Computed values

Task: estimate the PBE0-D3(BJ)//ωB97X-D3(BJ) result for the gas-phase ligand-exchange reaction Hf(CH3O)4 + AlCl3 → Hf(CH3O)3Cl + Al(CH3O)Cl2 (remark: not checked against measurements).
Answer: ΔH_rxn at 298 K -21.5 kJ/mol

Q: What does r2SCAN on HSE06 geometries give for the S_O defect in monoclinic ZrO2 [P21/c] (charge +1, spin 1/2, on the O site with 3 Zr at a mean 2.09 Å, about C1 symmetry, nucleus: O with 3 Zr at 2.08 to 2.16 Å, 2.6 Å from the atom with the most spin) (remark: this charge is never the stable one; in a test radical the isotropic part was over 25% off the all-electron value)?
A: The ¹⁷O isotropic hyperfine coupling constant is -7.05 MHz and the ¹⁷O dipolar hyperfine coupling T (A∥ = a_iso + 2T) is -4.98 MHz.

Q: What does PBE0-D3(BJ)/SMD//B3LYP-D4 with no outer waters give for the aqueous conversion of [In(C6H4O2)3]³⁻ (distorted octahedral, singlet, ligand bound by 6 phenolic O) to [In(C6H4O2)2(C6H5O2)(OH)]³⁻ (octahedral, singlet, ligand bound by 5 phenolic O, protonated at phenolic O) (balanced by liquid water; ligand, in any protonation state: catecholate) (remark: not checked against measurements)?
A: The standard ΔG at 25 °C is 28.5 kJ/mol.

Task: estimate the DD-r2SCAN result for the V_Hf–H_i complex in monoclinic HfO2 (total magnetic moment 0 μB for q = +1 and 1 μB for q = 0, metastable configuration at q = +1) (remark: may be a broken-symmetry spin state; the host itself traps this carrier about as well).
Answer: ε(+/0) − Ev 0.66 eV and Ec − ε(+/0) 5.92 eV

Task: estimate the r²SCAN result for an O atom (bonded to 1 In, 1 Ga and 2 Zn; 3.87 Å from the defect) at an O vacancy holding one H (charge -1; as H on metal; the missing O was bonded to 1 In, 1 Ga and 1 Zn; nearest metals Ga at 1.8 Å, Zn at 1.9 Å, Zn at 2.5 Å, In at 2.7 Å and Ga at 3.6 Å) in amorphous In-Ga-Zn oxide (In:Ga:Zn = 2:1:2) (remark: such values missed their lab check; a learned potential made the glass; it may ionize in a larger cell; metals trap two of the electrons, and in HSE06 such forms are almost never as stable as charge +1).
Answer: C_Q (e²qQ/h) of ¹⁷O 1.57 MHz and asymmetry ηQ of the quadrupole coupling tensor 0.69

Q: What does PBEsol + Kubo-Greenwood give for randomly placed interstitial F atoms in CuAl2 [I4/mcm] (11.9 per 100 lattice sites, atoms at rest, averaged over directions) (remark: not checked against measurements; a cell changed shape, which a film might not allow)?
A: The residual electrical resistivity is 41.8 uOhm cm and the ρ_res/c (c = defect concentration) is 3.5 μΩ cm per % of sites.

Task: estimate the r²SCAN result for Bi on Nb's site in B-Nb2O5 [C2/c].
Answer: minimum Bi–O interatomic distance in charge state +1 2.05 Å, Δr(Bi) from the lattice site, q = +1 0.15 Å, minimum Bi–O interatomic distance in charge state 0 2.02 Å, Δr(Bi) from the lattice site, q = 0 0.08 Å, minimum Bi–O interatomic distance in charge state -2 2.14 Å and Δr(Bi) from the lattice site, q = -2 0.10 Å

Task: estimate the TASK on r2SCAN geometries result for GaAlAs2:Be (P-4m2, [Be] = 3.4×10²⁰ cm⁻³, 3.12% of Ga sites) (periodically doped ordered alloy, neutral impurities, r2SCAN cell parameters from before doping, excluding SOC) (remark: not checked against measurements).
Answer: ratio of free-hole concentration to dopant concentration 1

Q: What does HSE06 on r2SCAN geometries give for a Ga atom (bonded to 4 O at 1.87 to 1.93 Å) in amorphous Ga2O3 (defect-free, quenched sample 6) (remark: such values missed their lab check; a learned potential made the glass)?
A: The ⁷¹Ga C_Q is -22.6 MHz.

Task: estimate the GGA-PBEsol result for the Mg_i defect in cubic ZnS (in the energetically most favorable arrangement on its migration route) (remark: a rival form or path lies close; not checked against measurements).
Answer: principal value of the isotropic elastic dipole tensor, P, for q = +2 and EF = E_VBM (positive = expansive) 12.7 eV

Q: What does HSE06 on r2SCAN+rVV10 geometries give for wurtzite AlN alloyed with Mg and Si at 16.7% and 16.7% of the cation sites, respectively ((0001) film, in-plane biaxial strain +1%, a single quasi-random Al32Mg8Si8N48 configuration, best (lowest) unconstrained path found for reversing P in 48 f.u.) (remark: not checked against measurements)?
A: The polarization switching barrier is 87.5 meV per formula unit.

Task: estimate the HSE06 on r2SCAN geometries result for a Zn atom (bonded to 4 O; 3.90 Å from the defect) at interstitial H (charge -1; as H on metal; nearest metals Zn at 1.7 Å, Zn at 1.7 Å, Zn at 2.6 Å, In at 2.6 Å and In at 3.3 Å) in amorphous In-Zn oxide (In:Zn = 1:5) (remark: such values missed their lab check; a learned potential made the glass; usually not the lowest form at this charge).
Answer: ⁶⁷Zn quadrupolar coupling constant C_Q 21.0 MHz

Task: estimate the PBEsol ΔSCF on r2SCAN+rVV10 geometries result for a surface Ta atom (bonded to 5 N, and to O of the adsorbate; 0.4 Å below the adsorbate-free surface's top heavy atom; one of 2 alike) beside intact adsorbed O3 on bare cubic TaN(100), distorted (coverage 0.65 per nm²) (remark: its lab check passed, but had no case like this; the thin slab distorts; the surface is metastable, as it has a lower form; the slab is probably too thin, so it may be 0.4 eV off; its calibration, in a metal, may not carry over; at best metastable, as a reacted form is lower).
Answer: EB(Ta 4f7/2) (EF = 0, calibrated to one experimental line) 23.77 eV

Task: estimate the PBEsol ΔSCF on r2SCAN+rVV10 geometries result for an O atom (in CO; bonded to C) of the adsorbed product of the step CoCp(CO)2 → Co(C5H5)(CO)* + CO* on bare Ni(111) (coverage 1.20 per nm²) (remark: its lab check passed, but had no case like this; the product may have lower forms).
Answer: EB(O 1s) (EF = 0, calibrated to one experimental line) 530.87 eV

Task: estimate the PBEsol ΔSCF on r2SCAN+rVV10 geometries result for a C atom (bonded to O and Co, and to N of the surface; one of 2 alike) of intact adsorbed dicobalt hexacarbonyl tert-butylacetylene on bare β-Si3N4 (0001) surface (adsorption density 0.67 nm⁻²) (remark: its lab check passed, but had no case like this; the surface is metastable, as it has a lower form; partly dissociated, with a bond stretched by over 18%; at best metastable, as a reacted form is lower; a bond of the surface opens; less sure, as electrons probably drifted into a level that the hole pulls down).
Answer: EB(C 1s) (adsorbate-free surface E_vac = 0, calibrated to one experimental line) 292.22 eV

Q: What does LAK on r2SCAN geometries give for an O atom (bonded to 2 In and 2 Zn; 3.06 Å from the defect) at interstitial H (charge -1; as a hydroxyl; nearest metals Zn at 2.2 Å, Zn at 2.4 Å, Zn at 2.5 Å, Zn at 2.5 Å and Zn at 2.6 Å) in amorphous InZnO_x (In/Zn = 1/2) (remark: such values missed their lab check; a learned potential made the glass; it may ionize in a larger cell; metals trap two of the electrons, and in HSE06 such forms are almost never as stable as charge +1; includes a lasting rearrangement of the glass)?
A: The C_Q (e²qQ/h) of ¹⁷O is -1.89 MHz.